Calculated properties

C8H2Cl2O4Zn (No. 14); r²SCAN+rVV10; occupation n_2p per O atom 4.8; centre of gravity of the occupied O 2p states with respect to the top of the valence band -3.82 eV; occupation n_3p per Cl atom 5.0; centre of gravity of the occupied Cl 3p states with respect to the top of the valence band -2.91 eV
Cs4CuAuAs2 (No. 12); r²SCAN+rVV10; occupation n_4s per As atom 1.8; centre of gravity of the occupied As 4s states with respect to the top of the valence band -10.03 eV; occupation n_4p per As atom 4.5; centre of gravity of the occupied As 4p states with respect to the top of the valence band -1.61 eV
Bi6ZrO8(PO4)2 (No. 5); r2SCAN; occupation n_6s per Bi atom 1.8; centre of gravity of the occupied Bi 6s states with respect to the top of the valence band -7.94 eV; occupation n_6p per Bi atom 1.3; centre of gravity of the occupied Bi 6p states with respect to the top of the valence band -3.31 eV; occupation n_4d per Zr atom 1.8; centre of gravity of the occupied Zr 4d states with respect to the top of the valence band -3.77 eV
Fe2Zn (P-3m1); r2SCAN; occupation n_3d per Fe atom 6.9; occupied Fe 3d band center relative to the Fermi level -2.09 eV; occupation n_3d per Zn atom 9.9; occupied Zn 3d band center relative to the Fermi level -7.30 eV
Ba2GdPaO6 (No. 12); r2SCAN; occupation n_6d per Pa atom 1.8; centre of gravity of the occupied Pa 6d states with respect to the top of the valence band -2.79 eV; occupation n_5f per Pa atom 1.5; centre of gravity of the occupied Pa 5f states with respect to the top of the valence band -1.61 eV; occupation n_2p per O atom 4.9; centre of gravity of the occupied O 2p states with respect to the top of the valence band -1.76 eV
LaAg3Se3 (No. 148); r²SCAN+rVV10; occupation n_4d per Ag atom 9.8; centre of gravity of the occupied Ag 4d states with respect to the top of the valence band -3.62 eV; occupation n_5d per La atom 1.9; occupation n_4f per La atom 0.2; centre of gravity of the occupied La 4f states with respect to the top of the valence band -1.16 eV; occupation n_4p per Se atom 4.8
TlHgFeF6 (No. 163); r²SCAN+U; occupation n_6s per Tl atom 1.9; centre of gravity of the occupied Tl 6s states with respect to the top of the valence band -1.50 eV; occupation n_6p per Tl atom 0.3; centre of gravity of the occupied Tl 6p states with respect to the top of the valence band -3.05 eV; occupation n_5d per Hg atom 9.9; centre of gravity of the occupied Hg 5d states with respect to the top of the valence band -4.36 eV
La2RuIr3Sb4 (No. 115); r2SCAN; occupation n_5d per La atom 2.2; occupied La 5d band center relative to the Fermi level -2.65 eV; occupation n_4f per La atom 0.2; occupied La 4f band center relative to the Fermi level -1.87 eV; occupation n_4d per Ru atom 7.6; occupied Ru 4d band center relative to the Fermi level -2.24 eV